First-principles data

DFT-r2SCAN predicts that Au migration by the vacancy mechanism in MoP in P-6m2 (on Mo's site, paired with a vacancy of Mo) (remark: a structure wasn't relaxed in its final electronic state) has a Bader charge of Au (at the transition state) of -0.14 e, a magnetic moment of Au (at the transition state) of 0 μB, a relaxation volume (at the transition state) of 11.6 Å³, a shortest Au-P distance (at the transition state) of 2.36 Å and a shortest Au-Mo distance (at the transition state) of 2.92 Å.

DFT-r2SCAN gives substitutional Au on the Ni site in amorphous Ni55W45 (mean over sites) (remark: a learned potential made the glass) a Bader charge of Au of -0.91 e, a Bader volume of Au of 17.2 Å³, a magnetic moment of Au of 0 μB and a distance from Au to its nearest atom of 2.45 Å.

DFT-r2SCAN predicts that Au on Ta's site in amorphous Ir45Ta55 (mean over sites) (remark: a learned potential made the glass) has a Bader charge of Au of -1.02 e, a Bader volume of Au of 18.6 Å³, a magnetic moment of Au of 0 μB and a distance from Au to its nearest atom of 2.67 Å.

DFT-r2SCAN predicts that a substitutional Au impurity at the Os site in OsAl in Pm-3m has a Bader charge of Au of -1.61 e, a magnetic moment of Au of 0 μB, a relaxation volume of 3.2 Å³, a shortest Au-Al distance of 2.68 Å and a shortest Au-Os distance of 2.99 Å.

DFT-r2SCAN predicts that an additional Au atom in carbon-doped oxide (SiCOH) with one methyl per Si atom (charge 0, mean over cells' lowest sites) (remark: the glass is a bond-switching model) has a Bader charge of Au of -0.45 e and a net spin moment of 1 μB.

DFT-r2SCAN predicts that Au migration by the vacancy mechanism in NbN in P-6m2 (on N's site, paired with a vacancy of N) has a Bader charge of Au (at the transition state) of -0.87 e, a magnetic moment of Au (at the transition state) of 0 μB, a relaxation volume (at the transition state) of 20.3 Å³, a shortest Au-N distance (at the transition state) of 2.15 Å and a shortest Au-Nb distance (at the transition state) of 2.39 Å.